Formula  System  Method  Remark  Result
gaseous [TaF5]2  name: tantalum pentafluoride dimer  G0W0@ωB97X-D3(BJ)//ωB97X-D3(BJ)  not checked against measurements  negative of the energy of occupied level 7 relative to vacuum, counted from the highest, degenerate levels grouped 17.7 eV; negative of the energy of occupied level 8 relative to vacuum, counted from the highest, degenerate levels grouped 18.2 eV; negative of the energy of occupied level 9 relative to vacuum, counted from the highest, degenerate levels grouped 18.2 eV; negative of the energy of occupied level 10 relative to vacuum, counted from the highest, degenerate levels grouped 18.7 eV; negative of the energy of occupied level 11 relative to vacuum, counted from the highest, degenerate levels grouped 19.3 eV; negative of the energy of occupied level 12 relative to vacuum, counted from the highest, degenerate levels grouped 36.5 eV
gaseous RuH(iPr-amd)(CO)2  name: dicarbonyl(N,N'-diisopropylacetamidinato)hydridoruthenium  G0W0@ωB97X-D3(BJ)//ωB97X-D3(BJ)  not checked against measurements  negative of the energy of occupied level 7 relative to vacuum, counted from the highest, degenerate levels grouped 11.7 eV; negative of the energy of occupied level 8 relative to vacuum, counted from the highest, degenerate levels grouped 12.1 eV; negative of the energy of occupied level 9 relative to vacuum, counted from the highest, degenerate levels grouped 12.4 eV; negative of the energy of occupied level 10 relative to vacuum, counted from the highest, degenerate levels grouped 12.7 eV; negative of the energy of occupied level 11 relative to vacuum, counted from the highest, degenerate levels grouped 12.9 eV; negative of the energy of occupied level 12 relative to vacuum, counted from the highest, degenerate levels grouped 13.6 eV
gaseous Si(CH2SiMe3)Cl3  name: trichloro(trimethylsilylmethyl)silane  G0W0@ωB97X-D3(BJ)//ωB97X-D3(BJ)  -  negative of the energy of occupied level 7 relative to vacuum, counted from the highest, degenerate levels grouped 13.7 eV; negative of the energy of occupied level 8 relative to vacuum, counted from the highest, degenerate levels grouped 14.2 eV; negative of the energy of occupied level 9 relative to vacuum, counted from the highest, degenerate levels grouped 14.4 eV; negative of the energy of occupied level 10 relative to vacuum, counted from the highest, degenerate levels grouped 14.6 eV; negative of the energy of occupied level 11 relative to vacuum, counted from the highest, degenerate levels grouped 14.9 eV; negative of the energy of occupied level 12 relative to vacuum, counted from the highest, degenerate levels grouped 15.3 eV
gaseous BCl3(PH3)  name: trichloro(phosphine)boron  G0W0@ωB97X-D3(BJ)//ωB97X-D3(BJ)  -  negative of the energy of occupied level 7 relative to vacuum, counted from the highest, degenerate levels grouped 17.3 eV
gaseous EtNH2  name: ethylamine  G0W0@ωB97X-D3(BJ)//ωB97X-D3(BJ)  -  negative of the energy of occupied level 7 relative to vacuum, counted from the highest, degenerate levels grouped 17.3 eV
gaseous TaCl(OH)  name: chloro(hydroxo)tantalum  G0W0@ωB97X-D3(BJ)//ωB97X-D3(BJ)  not checked against measurements; a ground state's spin is unsure  negative of the energy of occupied level 7 relative to vacuum, counted from the highest, degenerate levels grouped 24.2 eV; negative of the energy of occupied level 8 relative to vacuum, counted from the highest, degenerate levels grouped 30.9 eV
gaseous WCl5(PMe3)  name: pentachloro(trimethylphosphine)tungsten  G0W0@ωB97X-D3(BJ)//ωB97X-D3(BJ)  not checked against measurements  negative of the energy of occupied level 7 relative to vacuum, counted from the highest, degenerate levels grouped 12.4 eV; negative of the energy of occupied level 8 relative to vacuum, counted from the highest, degenerate levels grouped 12.5 eV; negative of the energy of occupied level 9 relative to vacuum, counted from the highest, degenerate levels grouped 12.6 eV; negative of the energy of occupied level 10 relative to vacuum, counted from the highest, degenerate levels grouped 12.8 eV; negative of the energy of occupied level 11 relative to vacuum, counted from the highest, degenerate levels grouped 13.0 eV; negative of the energy of occupied level 12 relative to vacuum, counted from the highest, degenerate levels grouped 13.2 eV
gaseous EtCp  name: ethylcyclopentadienyl radical  G0W0@ωB97X-D3(BJ)//ωB97X-D3(BJ)  not checked against measurements  negative of the energy of occupied level 7 relative to vacuum, counted from the highest, degenerate levels grouped 12.9 eV; negative of the energy of occupied level 8 relative to vacuum, counted from the highest, degenerate levels grouped 13.0 eV; negative of the energy of occupied level 9 relative to vacuum, counted from the highest, degenerate levels grouped 13.7 eV; negative of the energy of occupied level 10 relative to vacuum, counted from the highest, degenerate levels grouped 13.9 eV; negative of the energy of occupied level 11 relative to vacuum, counted from the highest, degenerate levels grouped 14.6 eV; negative of the energy of occupied level 12 relative to vacuum, counted from the highest, degenerate levels grouped 15.7 eV
gaseous YEt2(NH2)  name: amidodiethylyttrium  G0W0@ωB97X-D3(BJ)//ωB97X-D3(BJ)  not checked against measurements  negative of the energy of occupied level 7 relative to vacuum, counted from the highest, degenerate levels grouped 14.7 eV; negative of the energy of occupied level 8 relative to vacuum, counted from the highest, degenerate levels grouped 15.1 eV; negative of the energy of occupied level 9 relative to vacuum, counted from the highest, degenerate levels grouped 15.2 eV; negative of the energy of occupied level 10 relative to vacuum, counted from the highest, degenerate levels grouped 15.3 eV; negative of the energy of occupied level 11 relative to vacuum, counted from the highest, degenerate levels grouped 19.5 eV; negative of the energy of occupied level 12 relative to vacuum, counted from the highest, degenerate levels grouped 23.7 eV
gaseous AlMe(OH)  name: hydroxo(methyl)aluminium  G0W0@ωB97X-D3(BJ)//ωB97X-D3(BJ)  not checked against measurements  negative of the energy of occupied level 7 relative to vacuum, counted from the highest, degenerate levels grouped 14.1 eV; negative of the energy of occupied level 8 relative to vacuum, counted from the highest, degenerate levels grouped 17.1 eV; negative of the energy of occupied level 9 relative to vacuum, counted from the highest, degenerate levels grouped 22.1 eV; negative of the energy of occupied level 10 relative to vacuum, counted from the highest, degenerate levels grouped 30.3 eV
gaseous NbCl4(OSiMe3)  name: tetrachloro(trimethylsiloxo)niobium  G0W0@ωB97X-D3(BJ)//ωB97X-D3(BJ)  not checked against measurements  negative of the energy of occupied level 7 relative to vacuum, counted from the highest, degenerate levels grouped 12.7 eV; negative of the energy of occupied level 8 relative to vacuum, counted from the highest, degenerate levels grouped 12.9 eV; negative of the energy of occupied level 9 relative to vacuum, counted from the highest, degenerate levels grouped 13.5 eV; negative of the energy of occupied level 10 relative to vacuum, counted from the highest, degenerate levels grouped 14.0 eV; negative of the energy of occupied level 11 relative to vacuum, counted from the highest, degenerate levels grouped 14.1 eV; negative of the energy of occupied level 12 relative to vacuum, counted from the highest, degenerate levels grouped 14.1 eV
gaseous ZrCpBr  name: bromo(cyclopentadienyl)zirconium  G0W0@ωB97X-D3(BJ)//ωB97X-D3(BJ)  not checked against measurements  negative of the energy of occupied level 7 relative to vacuum, counted from the highest, degenerate levels grouped 13.9 eV; negative of the energy of occupied level 8 relative to vacuum, counted from the highest, degenerate levels grouped 14.2 eV; negative of the energy of occupied level 9 relative to vacuum, counted from the highest, degenerate levels grouped 14.3 eV; negative of the energy of occupied level 10 relative to vacuum, counted from the highest, degenerate levels grouped 18.1 eV; negative of the energy of occupied level 11 relative to vacuum, counted from the highest, degenerate levels grouped 18.5 eV; negative of the energy of occupied level 12 relative to vacuum, counted from the highest, degenerate levels grouped 22.5 eV
gaseous Zr(vinyl)Cl3  name: trichloro(vinyl)zirconium  G0W0@ωB97X-D3(BJ)//ωB97X-D3(BJ)  not checked against measurements  negative of the energy of occupied level 7 relative to vacuum, counted from the highest, degenerate levels grouped 13.1 eV; negative of the energy of occupied level 8 relative to vacuum, counted from the highest, degenerate levels grouped 15.1 eV; negative of the energy of occupied level 9 relative to vacuum, counted from the highest, degenerate levels grouped 16.9 eV; negative of the energy of occupied level 10 relative to vacuum, counted from the highest, degenerate levels grouped 19.8 eV; negative of the energy of occupied level 11 relative to vacuum, counted from the highest, degenerate levels grouped 24.3 eV; negative of the energy of occupied level 12 relative to vacuum, counted from the highest, degenerate levels grouped 24.7 eV
gaseous TiCl3(NEt2)  name: trichloro(diethylamido)titanium  G0W0@ωB97X-D3(BJ)//ωB97X-D3(BJ)  not checked against measurements  negative of the energy of occupied level 7 relative to vacuum, counted from the highest, degenerate levels grouped 12.4 eV; negative of the energy of occupied level 8 relative to vacuum, counted from the highest, degenerate levels grouped 12.6 eV; negative of the energy of occupied level 9 relative to vacuum, counted from the highest, degenerate levels grouped 13.1 eV; negative of the energy of occupied level 10 relative to vacuum, counted from the highest, degenerate levels grouped 13.2 eV; negative of the energy of occupied level 11 relative to vacuum, counted from the highest, degenerate levels grouped 13.5 eV; negative of the energy of occupied level 12 relative to vacuum, counted from the highest, degenerate levels grouped 13.8 eV
gaseous SiH2ClBr  name: bromochlorosilane  G0W0@ωB97X-D3(BJ)//ωB97X-D3(BJ)  not checked against measurements  negative of the energy of occupied level 7 relative to vacuum, counted from the highest, degenerate levels grouped 24.5 eV; negative of the energy of occupied level 8 relative to vacuum, counted from the highest, degenerate levels grouped 25.8 eV
gaseous NiHCl  name: chlorohydridonickel  G0W0@ωB97X-D3(BJ)//ωB97X-D3(BJ)  not checked against measurements  negative of the energy of occupied level 7 relative to vacuum, counted from the highest, degenerate levels grouped 12.5 eV; negative of the energy of occupied level 8 relative to vacuum, counted from the highest, degenerate levels grouped 13.0 eV; negative of the energy of occupied level 9 relative to vacuum, counted from the highest, degenerate levels grouped 13.7 eV; negative of the energy of occupied level 10 relative to vacuum, counted from the highest, degenerate levels grouped 14.1 eV; negative of the energy of occupied level 11 relative to vacuum, counted from the highest, degenerate levels grouped 14.6 eV; negative of the energy of occupied level 12 relative to vacuum, counted from the highest, degenerate levels grouped 14.9 eV
gaseous CuO2  name: copper dioxide  G0W0@ωB97X-D3(BJ)//ωB97X-D3(BJ)  not checked against measurements; a ground state's spin is unsure  negative of the energy of occupied level 7 relative to vacuum, counted from the highest, degenerate levels grouped 12.9 eV; negative of the energy of occupied level 8 relative to vacuum, counted from the highest, degenerate levels grouped 13.4 eV; negative of the energy of occupied level 9 relative to vacuum, counted from the highest, degenerate levels grouped 13.5 eV; negative of the energy of occupied level 10 relative to vacuum, counted from the highest, degenerate levels grouped 13.6 eV; negative of the energy of occupied level 11 relative to vacuum, counted from the highest, degenerate levels grouped 14.2 eV; negative of the energy of occupied level 12 relative to vacuum, counted from the highest, degenerate levels grouped 14.9 eV
gaseous BCl2(NH2)  name: aminodichloroborane  G0W0@ωB97X-D3(BJ)//ωB97X-D3(BJ)  -  negative of the energy of occupied level 7 relative to vacuum, counted from the highest, degenerate levels grouped 15.7 eV; negative of the energy of occupied level 8 relative to vacuum, counted from the highest, degenerate levels grouped 18.3 eV; negative of the energy of occupied level 9 relative to vacuum, counted from the highest, degenerate levels grouped 18.4 eV
gaseous CFBr2I  name: dibromofluoroiodomethane  G0W0@ωB97X-D3(BJ)//ωB97X-D3(BJ)  -  negative of the energy of occupied level 7 relative to vacuum, counted from the highest, degenerate levels grouped 13.5 eV; negative of the energy of occupied level 8 relative to vacuum, counted from the highest, degenerate levels grouped 13.7 eV; negative of the energy of occupied level 9 relative to vacuum, counted from the highest, degenerate levels grouped 17.4 eV; negative of the energy of occupied level 10 relative to vacuum, counted from the highest, degenerate levels grouped 17.7 eV
gaseous In(NMe2)2  name: bis(dimethylamido)indium  G0W0@ωB97X-D3(BJ)//ωB97X-D3(BJ)  not checked against measurements  negative of the energy of occupied level 7 relative to vacuum, counted from the highest, degenerate levels grouped 12.4 eV; negative of the energy of occupied level 8 relative to vacuum, counted from the highest, degenerate levels grouped 12.8 eV; negative of the energy of occupied level 9 relative to vacuum, counted from the highest, degenerate levels grouped 13.5 eV; negative of the energy of occupied level 10 relative to vacuum, counted from the highest, degenerate levels grouped 14.6 eV; negative of the energy of occupied level 11 relative to vacuum, counted from the highest, degenerate levels grouped 15.1 eV; negative of the energy of occupied level 12 relative to vacuum, counted from the highest, degenerate levels grouped 15.3 eV
gaseous WF5Cl  name: chloropentafluorotungsten  G0W0@ωB97X-D3(BJ)//ωB97X-D3(BJ)  not checked against measurements  negative of the energy of occupied level 7 relative to vacuum, counted from the highest, degenerate levels grouped 17.9 eV; negative of the energy of occupied level 8 relative to vacuum, counted from the highest, degenerate levels grouped 18.2 eV; negative of the energy of occupied level 9 relative to vacuum, counted from the highest, degenerate levels grouped 18.6 eV; negative of the energy of occupied level 10 relative to vacuum, counted from the highest, degenerate levels grouped 18.9 eV; negative of the energy of occupied level 11 relative to vacuum, counted from the highest, degenerate levels grouped 19.4 eV; negative of the energy of occupied level 12 relative to vacuum, counted from the highest, degenerate levels grouped 26.3 eV
gaseous W(O)Me  name: methyloxotungsten  G0W0@ωB97X-D3(BJ)//ωB97X-D3(BJ)  not checked against measurements  negative of the energy of occupied level 7 relative to vacuum, counted from the highest, degenerate levels grouped 12.9 eV; negative of the energy of occupied level 8 relative to vacuum, counted from the highest, degenerate levels grouped 13.0 eV; negative of the energy of occupied level 9 relative to vacuum, counted from the highest, degenerate levels grouped 14.3 eV; negative of the energy of occupied level 10 relative to vacuum, counted from the highest, degenerate levels grouped 14.4 eV; negative of the energy of occupied level 11 relative to vacuum, counted from the highest, degenerate levels grouped 22.1 eV; negative of the energy of occupied level 12 relative to vacuum, counted from the highest, degenerate levels grouped 27.9 eV
gaseous Ti(SiH3)(NMe2)3  name: tris(dimethylamido)(silyl)titanium  G0W0@ωB97X-D3(BJ)//ωB97X-D3(BJ)  not checked against measurements  negative of the energy of occupied level 7 relative to vacuum, counted from the highest, degenerate levels grouped 13.9 eV; negative of the energy of occupied level 8 relative to vacuum, counted from the highest, degenerate levels grouped 15.1 eV; negative of the energy of occupied level 9 relative to vacuum, counted from the highest, degenerate levels grouped 15.4 eV; negative of the energy of occupied level 10 relative to vacuum, counted from the highest, degenerate levels grouped 15.6 eV; negative of the energy of occupied level 11 relative to vacuum, counted from the highest, degenerate levels grouped 16.1 eV; negative of the energy of occupied level 12 relative to vacuum, counted from the highest, degenerate levels grouped 16.5 eV
gaseous CHF2Cl  name: chlorodifluoromethane  G0W0@ωB97X-D3(BJ)//ωB97X-D3(BJ)  -  negative of the energy of occupied level 7 relative to vacuum, counted from the highest, degenerate levels grouped 18.8 eV; negative of the energy of occupied level 8 relative to vacuum, counted from the highest, degenerate levels grouped 19.9 eV